Simulation summary

Compound; Space group; Case; Functional; Partial charge on osmium from Bader analysis [e]; Os magnetic moment [Bohr magnetons]; Defect relaxation volume [Å3]; Shortest Os-Sc interatomic distance [Å]; Shortest Os-Al interatomic distance [Å]
ScAl; Pm-3m; Os on Al's site; DFT-r2SCAN; -2.72; 0; -7.3; 2.85; 3.36